Calculated properties

LuYO3 (P3m1, trigonal), Sc_Lu, 1 in every 6 substituted | DFT (PBEsol) | substitution energy 0.60 eV
ordered Ge0.125Si0.875 (P-42m, tetragonal), As_Ge, 1-in-4 doping, with -2.25% equibiaxial strain parallel to (001) | SevenNet-0 (machine-learned potential) | substitution energy -0.26 eV
Hf2ZrTiN4 (I4/mmm, tetragonal), Se_N (next to 2 Hf, 2 Ti and 2 Zr), 1 in every 16 substituted | DFT (r2SCAN) (remark: doubtful: it includes the strain energy of another functional's geometry) | substitution energy 4.51 eV
Mg2AgCuSb2 (R3m, rhombohedral), Cd_Cu, 1 in every 4 substituted | PET-OMat-S (machine-learned potential) | substitution energy 0.83 eV
CdZn5O6 (P3m1, trigonal), P_O (site 4 of 6), 1 in every 24 substituted | SevenNet-0 (machine-learned potential) | substitution energy 3.91 eV
4Hb-TaSe2 (P63/mmc), Bi substituting for Se (site 1 of 2), 1 in 24 | optB88-vdW | substitution energy 2.02 eV
Na2CdPb (F-43m, cubic), Ga_Cd, 1 in every 8 substituted | DFT (r2SCAN) | substitution energy 0.58 eV
ordered AlP0.25Sb0.75 (Pmm2, orthorhombic), Si_P, 1-in-4 doping, with +2% equibiaxial strain parallel to (001) | DFT (PBE) (remark: doubtful: it includes the strain energy of another functional's geometry) | substitution energy 1.72 eV
SnSi3Ge4 (P-43m), Al substituting for Sn, 1 in 4 | DFT (PBE) (remark: doubtful: it includes the strain energy of another functional's geometry) | substitution energy -0.06 eV
In5Al2P6As (Imm2), Hg substituting for Al (next to 4 P), 1 in 4 | SevenNet-l3i5 (machine-learned potential) | substitution energy 1.66 eV
LuRu2Si2 (I4/mmm, tetragonal), Ni_Si, 1 in every 10 substituted | r²SCAN+rVV10 | substitution energy 2.65 eV
FeB-type hafnium monosilicide, Nb_Hf, 1 in every 16 substituted | r²SCAN+D3(BJ)-ATM (remark: doubtful: it includes the strain energy of another functional's geometry) | substitution energy 0.52 eV
ordered W0.75Mo0.25O3 (P4, tetragonal), Nb_W (site 3 of 3), 1 in every 6 substituted | PET-OMAD-S (machine-learned potential) | substitution energy -0.10 eV
rhombohedral chromium(III) sulfide, P_S, 1 in every 18 substituted | DFT (PBEsol) | substitution energy 1.25 eV
wurtzite gallium arsenide, Al_Ga, 1 in every 24 substituted | DFT (PBEsol) | substitution energy -0.24 eV
BaSi6N8O (Cm), Al substituting for Si (next to 3 N and 1 O), 1 in 12 | DFT (PBEsol) (remark: doubtful: it relaxed to a cell whose proportions differ from the given one's by over 8%) | substitution energy 1.68 eV
In2GaSbAs2 (P3m1, trigonal), Sn_As (next to 3 Ga and 1 In), 1 in every 8 substituted | PET-OMAD-S (machine-learned potential) | substitution energy 0.62 eV
NaLiCr2F8 (Immm, orthorhombic), Pb_Cr, 1 in every 6 substituted | WC (remark: doubtful: it includes the strain energy of another functional's geometry) | substitution energy 2.47 eV
In6Al2N7As (Cm, monoclinic), Ge_In (site 5 of 6), 1 in every 12 substituted | DFT (LDA) (remark: doubtful: it includes the strain energy of another functional's geometry) | substitution energy 0.31 eV
ordered Si0.5Ge0.375Sn0.125 (P3m1, trigonal), As_Ge (site 1 of 3), 1 in every 12 substituted | SCAN (remark: doubtful: it includes the strain energy of another functional's geometry) | substitution energy 0.53 eV
HfZrS2Se2 (Pm, monoclinic), Sb_Se (next to 2 Hf and 1 Zr), 1 in every 8 substituted | DFT (LDA) (remark: doubtful: it includes the strain energy of another functional's geometry) | substitution energy 2.44 eV
Mo4SSe3Te4 (P3m1), Sb substituting for Te (site 4 of 4), 1 in 12 | rVV10 | substitution energy 0.97 eV
ordered W0.75Mo0.25S2 (Pmm2, orthorhombic), P_S (site 2 of 4), 1 in every 16 substituted | r²SCAN+rVV10 (remark: doubtful: it includes the strain energy of another functional's geometry) | substitution energy 1.95 eV
Hf2CSn MAX phase (P63/mmc, hexagonal), Ga_Sn, 1 in every 8 substituted | PET-MAD-S 1.6 (machine-learned potential) | substitution energy -0.07 eV
galena (lead sulfide), Se_S, 1 in every 16 substituted | DFT (PBE) | substitution energy 0.00 eV
molybdenum phosphide (P3m1, trigonal), As_P, 1 in every 18 substituted | PET-MAD-S 1.6 (machine-learned potential) | substitution energy 0.95 eV
InGa3Te2Se2 (P3m1, trigonal), Pb_Ga (site 2 of 3), 1 in every 12 substituted | DFT (LDA) (remark: doubtful: it includes the strain energy of another functional's geometry) | substitution energy 1.14 eV
CdSiCTe (P3m1, trigonal), B_Si, 1 in every 9 substituted | DFT (PBEsol) | substitution energy 0.17 eV
TaMoCuAl5 (P4/mmm, tetragonal), Sn_Al (next to 6 Al, 2 Cu, 2 Mo and 2 Ta), 1 in every 20 substituted | DFT (PBEsol) | substitution energy 0.41 eV
B20 cobalt monosilicide (P213, cubic), Ge_Si, 1 in every 16 substituted | rSCAN (remark: doubtful: it includes the strain energy of another functional's geometry) | substitution energy 1.01 eV
La2Mg17 (R-3m, rhombohedral), Ba_La, 1 in every 4 substituted | PET-MAD-S 1.6 (machine-learned potential) | substitution energy 0.23 eV
ordered Si0.5Ge0.25Sn0.25 (R3m, rhombohedral), P_Si (next to 1 Ge and 3 Sn), 1 in every 14 substituted | PET-OMat-S (machine-learned potential) | substitution energy -0.25 eV